First-principles data

Cu10PtCo (C2/m, monoclinic), under 1.5 GPa pressure by DFT (r2SCAN) → density of states within about 0.4 eV of the Fermi level 0.337 states/eV per atom, spin polarisation near the Fermi level -12.95 %, largest spin moment on one atom 1.897 μB
In3Al2Sb2As3 (R3m), +2% uniaxial strain along [1-100] by r2SCAN0+SOC → computed smallest direct gap 0.833 eV, energy relative to the unstrained cell 3.200 meV/atom, uniaxial stress, positive in tension 1.824 GPa
In4BPSb4 (R3m, rhombohedral) by DFT (r2SCAN) (remark: without LO-TO splitting) → highest zone-center phonon frequency 523 cm⁻¹
CuPd2As (Fm-3m, cubic) by DFT (r2SCAN) → density of states within about 0.2 eV of the Fermi level 0.378 states/eV per atom, mean Fermi velocity 7.039 10⁵ m/s, Drude plasma energy (mean over directions) 6.010 eV, resistivity times mean free path, ρλ (mean over directions) 9.982 10⁻¹⁶ Ω m²
AuSi (Pnma, orthorhombic) by hybrid DFT (HSE06) → computed band gap 0.00 eV
InNi2Zn (P63/mmc, hexagonal) by WC → density of states within about 0.2 eV of the Fermi level 0.569 states/eV per atom
Zn8SSe7 (P3m1, trigonal) by PET-OMAD-S (machine-learned potential) → volume 22.0 Å³ per atom
MnPtAg (I4mm) by DFT (PBEsol) → density of states within about 0.2 eV of the Fermi level 0.502 states/eV per atom, mean Fermi velocity 4.569 10⁵ m/s, spin polarisation near the Fermi level -21.00 %, largest spin moment on one atom 3.735 μB
AlGaPd2Mg4 (P-6m2, hexagonal) by SevenNet-l3i5 (machine-learned potential) → elastic constant C44 14.09 GPa, Poisson's ratio (Hill average) 0.386, longitudinal speed of sound in a polycrystal 4.471 km/s, transverse speed of sound in a polycrystal 1.928 km/s, elastic Debye temperature 246.2 K
GaY2Al3N6 (P-6m2, hexagonal) by MACE-MPA-0 (machine-learned potential) → bulk modulus 125 GPa
Pd2Co3La (Cmmm, orthorhombic), -2% strain applied along the [010] axis by DFT (r2SCAN) → longest distance from Co to its first shell of neighbours 2.657 Å, mean transverse strain 0.850 %
Ti2AuC (R-3m) by SOGGA → computed band gap 0.00 eV
Nb4Rh4Sn3Sb (P-43m), +1% biaxial strain in the (111) plane, other dimensions held by DFT (PBEsol) (remark: without LO-TO splitting) → highest zone-center phonon frequency 218 cm⁻¹
Mg4Al3GaAs4O4 (P1) by DFT (PBEsol) (remark: doubtful) → mean electronic relative permittivity 7.941, long-wavelength refractive index (mean over directions) 2.818
NbW3S8 (C2/m) by r2SCAN+D3(BJ) → volume 18.3 Å³ per atom
CuNb2 (P4/nmm, tetragonal), using the Nb2Au cell parameters by r2SCAN+SOC → density of states within about 0.2 eV of the Fermi level 0.787 states/eV per atom